First-principles data

Calculations on orthorhombic Ba4CoNbO8 (Cmmm) with r²SCAN yield a flatness of the equilibrium shape of 1.42, a share of the equilibrium shape on its main form of face of 37 %, a mean surface energy of the equilibrium shape of 0.68 J/m², a formation energy of a 5 nm particle of -2.684 eV per atom and a sphericity of the equilibrium shape of 0.88.
Calculations on Mg4Se3S (R3m) with r2SCAN+rVV10 yield a flatness of the equilibrium shape of 1 and a sphericity of the equilibrium shape of 0.90.
Calculations on KNaZnP2O7 (P21/c) with r²SCAN yield a flatness of the equilibrium shape of 1.15, a share of the equilibrium shape on its main form of face of 40 %, a mean surface energy of the equilibrium shape of 0.547 J/m² and a formation energy of a 5 nm particle of -2.301 eV per atom.
With r2SCAN+rVV10, we obtain for wurtzite-stannite Cu2ZnGeS4 (Pmn21) a flatness of the equilibrium shape of 1.301 and a mean surface energy of the equilibrium shape of 0.58 J/m².
With r²SCAN, we obtain for PdIrO4 (P2/m) a flatness of the equilibrium shape of 1.39, a share of the equilibrium shape on its main form of face of 35 %, a mean surface energy of the equilibrium shape of 1.335 J/m² and a formation energy of a 5 nm particle of -0.597 eV per atom.
With r2SCAN+rVV10, we obtain for orthorhombic Cu2SiS3 (Imm2) a flatness of the equilibrium shape of 1.12, a share of the equilibrium shape on its main form of face of 29 % and a mean surface energy of the equilibrium shape of 0.561 J/m².
Calculations on orthorhombic Bi2SiO5 (Cmc21) with r2SCAN+rVV10 yield a flatness of the equilibrium shape of 1.05 and a mean surface energy of the equilibrium shape of 1.01 J/m².
With r2SCAN+rVV10, we obtain for rhombohedral CdZnSe2 (R3m) a flatness of the equilibrium shape of 1 and a mean surface energy of the equilibrium shape of 0.471 J/m².
Calculations on monoclinic Ti2Si2O7 (C2/m) with r2SCAN+rVV10 yield a flatness of the equilibrium shape of 1.27.
Calculations on Zr15GeO32 (P1) with r²SCAN yield a flatness of the equilibrium shape of 1.1 and a share of the equilibrium shape on its main form of face of 23 %.
With r²SCAN, we obtain for orthorhombic Zn2InPN4 (Pmn21) a flatness of the equilibrium shape of 1.3, a share of the equilibrium shape on its main form of face of 34 % and a mean surface energy of the equilibrium shape of 1.61 J/m².
With r2SCAN+rVV10, we obtain for orthorhombic AgHg2BS4 (Pmn21) a flatness of the equilibrium shape of 1.01, a share of the equilibrium shape on its main form of face of 29 % and a mean surface energy of the equilibrium shape of 0.405 J/m².
Calculations on monoclinic Cu2CdGeTe2Se2 (C2) with r2SCAN+rVV10 yield a flatness of the equilibrium shape of 1.154, a share of the equilibrium shape on its main form of face of 19 % and a mean surface energy of the equilibrium shape of 0.52 J/m².
Calculations on monoclinic Ag2HgSnTe2S2 (C2) with r2SCAN+rVV10 yield a flatness of the equilibrium shape of 1.223, a share of the equilibrium shape on its main form of face of 26 % and a mean surface energy of the equilibrium shape of 0.39 J/m².